DFT results

Calculations on an O atom (neighbours In at 2.01 Å (which has 5 O), In at 2.12 Å (4 O), In at 2.15 Å (6 O); 3.02 Å from the defect) at an O vacancy (charge 0; the missing O was bonded to 3 In and 1 Ga; nearest metals In at 1.8 Å, Ga at 1.9 Å, In at 2.6 Å, In at 3.4 Å and In at 3.6 Å) in non-crystalline In–Ga–Zn oxide with [In]:[Ga]:[Zn] = 2:1:1 (1 eV broadening, energy scale calibrated to ZnO's measured peak) with LAK with a full core hole on r²SCAN geometries (remark: not checked against measurements; a learned potential made the glass) yield a peak cross-section of the O K-edge absorption (1st of 2 peaks) of 0.78 Mb and a peak cross-section of the O K-edge absorption (2nd of 2 peaks) of 0.70 Mb.
Calculations on an O atom (neighbours In at 2.09 Å (which has 6 O), In at 2.11 Å (6 O), In at 2.19 Å (5 O); 3.45 Å from the defect) at an O vacancy (charge 0; the missing O was bonded to 4 In; nearest metals In at 2.1 Å, In at 2.2 Å, In at 2.6 Å, In at 2.7 Å and Zn at 3.3 Å) in indium zinc oxide (amorphous, 5 In per 1 Zn) (1 eV broadening, energy scale calibrated to ZnO's measured peak) with r²SCAN with a full core hole (remark: not checked against measurements; a learned potential made the glass; the structure isn't a minimum in HSE06) yield a peak cross-section of the O K-edge absorption (1st of 2 peaks) of 0.82 Mb and a peak cross-section of the O K-edge absorption (2nd of 2 peaks) of 0.73 Mb.
With r²SCAN with a full core hole, we obtain for an O atom (neighbours Ga at 1.83 Å (which has 4 O), Ga at 1.86 Å (4 O), In at 2.17 Å (5 O); 2.64 Å from the defect) at an O vacancy (charge 0; the missing O was bonded to 2 In and 2 Ga; nearest metals Ga at 1.5 Å, In at 1.8 Å, In at 2.2 Å, Ga at 2.5 Å and Ga at 3.7 Å) in indium gallium oxide (amorphous, 1 In per 2 Ga) (1 eV broadening, energy scale calibrated to ZnO's measured peak) (remark: not checked against measurements; a learned potential made the glass) a peak cross-section of the O K-edge absorption (1st of 2 peaks) of 1.04 Mb and a peak cross-section of the O K-edge absorption (2nd of 2 peaks) of 1.18 Mb.
With r²SCAN with a full core hole, we obtain for an O atom (neighbours Ga at 1.80 Å (which has 4 O), Zn at 1.91 Å (4 O), Ga at 1.99 Å (5 O)) in gallium zinc oxide (amorphous, 2 Ga per 1 Zn) (defect-free, quenched sample 3, 1 eV broadening, energy scale calibrated to ZnO's measured peak) (remark: not checked against measurements; a learned potential made the glass) a peak cross-section of the O K-edge absorption (1st of 4 peaks) of 0.86 Mb, a peak cross-section of the O K-edge absorption (2nd of 4 peaks) of 0.83 Mb, a peak cross-section of the O K-edge absorption (3rd of 4 peaks) of 0.72 Mb and a peak cross-section of the O K-edge absorption (4th of 4 peaks) of 0.51 Mb.
Calculations on an O atom (neighbours Ga at 1.83 Å (which has 5 O), Zn at 1.92 Å (4 O), Zn at 1.93 Å (3 O); 2.93 Å from the defect) at an O vacancy (charge 0; the missing O was bonded to 1 Ga and 3 Zn; nearest metals Zn at 1.4 Å, Zn at 1.8 Å, Zn at 1.8 Å, Ga at 3.2 Å and Zn at 3.2 Å) in gallium zinc oxide (amorphous, 1 Ga per 2 Zn) (1 eV broadening, energy scale calibrated to ZnO's measured peak) with LAK with a full core hole on r²SCAN geometries (remark: not checked against measurements; a learned potential made the glass; includes a lasting rearrangement of the glass) yield a peak cross-section of the O K-edge absorption (1st of 2 peaks) of 1.11 Mb and a peak cross-section of the O K-edge absorption (2nd of 2 peaks) of 0.36 Mb.
With LAK with a full core hole on r²SCAN geometries, we obtain for the mean spectrum of 8 random O atoms in amorphous Ga-Zn oxide (Ga:Zn = 1:1) (defect-free, quenched sample 4, 1 eV broadening, energy scale calibrated to ZnO's measured peak) (remark: not checked against measurements; a learned potential made the glass) a peak cross-section of the O K-edge absorption (the only peak) of 1.00 Mb.
Calculations on an O atom (neighbours In at 2.08 Å (which has 5 O), In at 2.23 Å (6 O), In at 2.24 Å (5 O), In at 2.28 Å (6 O)) in indium zinc oxide (amorphous, 2 In per 1 Zn) (defect-free, quenched sample 3, 1 eV broadening, energy scale calibrated to ZnO's measured peak) with LAK with a full core hole on r²SCAN geometries (remark: not checked against measurements; a learned potential made the glass) yield a peak cross-section of the O K-edge absorption (1st of 4 peaks) of 1.23 Mb, a peak cross-section of the O K-edge absorption (2nd of 4 peaks) of 0.48 Mb, a peak cross-section of the O K-edge absorption (3rd of 4 peaks) of 0.78 Mb and a peak cross-section of the O K-edge absorption (4th of 4 peaks) of 0.40 Mb.
With LAK with a full core hole on r²SCAN geometries, we obtain for an O atom (of a hydroxyl; neighbours Ga at 1.89 Å (which has 4 O), Ga at 1.92 Å (4 O); H at 0.973 Å; 0.97 Å from the defect) at interstitial H (charge +1; as a hydroxyl; nearest metals Ga at 2.4 Å, Ga at 2.5 Å, Ga at 2.7 Å, Ga at 3.0 Å and Ga at 3.5 Å) in amorphous Ga2O3 (1 eV broadening, energy scale calibrated to ZnO's measured peak) (remark: not checked against measurements; a learned potential made the glass; includes a lasting rearrangement of the glass) a peak cross-section of the O K-edge absorption (1st of 2 peaks) of 1.70 Mb and a peak cross-section of the O K-edge absorption (2nd of 2 peaks) of 1.16 Mb.
Calculations on an O atom (neighbours Ga at 1.85 Å (which has 5 O), Zn at 1.92 Å (4 O), In at 2.22 Å (6 O)) in amorphous InGaZnO4 (cooled at 3 K/ps) (defect-free, quenched sample 5, 1 eV broadening, energy scale calibrated to ZnO's measured peak) with r²SCAN with a full core hole (remark: not checked against measurements; a learned potential made the glass) yield a peak cross-section of the O K-edge absorption (1st of 3 peaks) of 1.42 Mb, a peak cross-section of the O K-edge absorption (2nd of 3 peaks) of 0.77 Mb and a peak cross-section of the O K-edge absorption (3rd of 3 peaks) of 0.44 Mb.
With LAK with a full core hole on r²SCAN geometries, we obtain for the mean spectrum of 8 random O atoms in gallium zinc oxide (amorphous, 5 Ga per 1 Zn) (defect-free, quenched sample 1, 1 eV broadening, energy scale calibrated to ZnO's measured peak) (remark: not checked against measurements; a learned potential made the glass) a peak cross-section of the O K-edge absorption (the only peak) of 1.14 Mb.
Calculations on an O atom (neighbours Zn at 1.95 Å (which has 4 O), Ga at 2.15 Å (5 O), In at 2.18 Å (6 O), In at 2.24 Å (6 O); 3.5 Å from the defect) at an O vacancy (charge 0; the missing O was bonded to 2 Ga and 1 Zn; nearest metals Ga at 1.3 Å, Zn at 1.9 Å, Ga at 2.7 Å, Zn at 2.8 Å and In at 3.4 Å) in amorphous In-Ga-Zn oxide (In:Ga:Zn = 2:1:2) (1 eV broadening, energy scale calibrated to ZnO's measured peak) with r²SCAN with half a core hole (remark: not checked against measurements; a learned potential made the glass; includes a lasting rearrangement of the glass) yield a peak cross-section of the O K-edge absorption (1st of 3 peaks) of 1.16 Mb, a peak cross-section of the O K-edge absorption (2nd of 3 peaks) of 0.86 Mb and a peak cross-section of the O K-edge absorption (3rd of 3 peaks) of 0.82 Mb.
Calculations on an O atom (neighbours Ga at 1.83 Å (which has 4 O), Ga at 1.87 Å (4 O), In at 2.21 Å (6 O)) in non-crystalline In–Ga–Zn oxide with [In]:[Ga]:[Zn] = 1:4:1 (defect-free, quenched sample 4, 1 eV broadening, energy scale calibrated to ZnO's measured peak) with r²SCAN with half a core hole (remark: not checked against measurements; a learned potential made the glass) yield a peak cross-section of the O K-edge absorption (1st of 3 peaks) of 1.05 Mb, a peak cross-section of the O K-edge absorption (2nd of 3 peaks) of 0.98 Mb and a peak cross-section of the O K-edge absorption (3rd of 3 peaks) of 1.25 Mb.
Calculations on an O atom (neighbours Ga at 1.84 Å (which has 4 O), In at 2.11 Å (6 O), In at 2.14 Å (5 O); 2.73 Å from the defect) at an O vacancy (charge 0; the missing O was bonded to 1 In and 2 Ga; nearest metals In at 1.7 Å, Ga at 1.8 Å, Ga at 2.6 Å, Ga at 3.1 Å and In at 3.8 Å) in non-crystalline In–Ga–Zn oxide with [In]:[Ga]:[Zn] = 3:2:1 (1 eV broadening, energy scale calibrated to ZnO's measured peak) with r²SCAN with half a core hole (remark: not checked against measurements; a learned potential made the glass) yield a peak cross-section of the O K-edge absorption (1st of 4 peaks) of 1.12 Mb, a peak cross-section of the O K-edge absorption (2nd of 4 peaks) of 1.03 Mb, a peak cross-section of the O K-edge absorption (3rd of 4 peaks) of 0.66 Mb and a peak cross-section of the O K-edge absorption (4th of 4 peaks) of 0.59 Mb.
Calculations on an O atom (of a hydroxyl; neighbours Ga at 1.87 Å (which has 4 O), In at 2.19 Å (5 O); H at 0.999 Å; 1.0 Å from the defect) at interstitial H (charge +1; as a hydroxyl; nearest metals Ga at 2.4 Å, In at 2.6 Å, Ga at 2.7 Å, Ga at 2.9 Å and Ga at 3.0 Å) in indium gallium oxide (amorphous, 1 In per 5 Ga) (1 eV broadening, energy scale calibrated to ZnO's measured peak) with r²SCAN with half a core hole (remark: not checked against measurements; a learned potential made the glass) yield a peak cross-section of the O K-edge absorption (1st of 3 peaks) of 0.63 Mb, a peak cross-section of the O K-edge absorption (2nd of 3 peaks) of 1.56 Mb and a peak cross-section of the O K-edge absorption (3rd of 3 peaks) of 0.43 Mb.
Calculations on an O atom (neighbours Zn at 1.90 Å (which has 4 O), Zn at 1.98 Å (4 O), Zn at 2.22 Å (4 O), In at 2.32 Å (6 O)) in amorphous In-Zn oxide (In:Zn = 1:2) (defect-free, quenched sample 7, 1 eV broadening, energy scale calibrated to ZnO's measured peak) with LAK with a full core hole on r²SCAN geometries (remark: not checked against measurements; a learned potential made the glass) yield a peak cross-section of the O K-edge absorption (1st of 2 peaks) of 1.21 Mb and a peak cross-section of the O K-edge absorption (2nd of 2 peaks) of 0.45 Mb.
With r²SCAN with a full core hole, we obtain for an O atom (neighbours Ga at 1.94 Å (which has 5 O), Zn at 2.04 Å (4 O), Zn at 2.19 Å (4 O), Zn at 2.22 Å (5 O)) in non-crystalline In–Ga–Zn oxide with [In]:[Ga]:[Zn] = 1:3:6 (defect-free, quenched sample 5, 1 eV broadening, energy scale calibrated to ZnO's measured peak) (remark: not checked against measurements; a learned potential made the glass) a peak cross-section of the O K-edge absorption (1st of 3 peaks) of 1.23 Mb, a peak cross-section of the O K-edge absorption (2nd of 3 peaks) of 0.80 Mb and a peak cross-section of the O K-edge absorption (3rd of 3 peaks) of 0.49 Mb.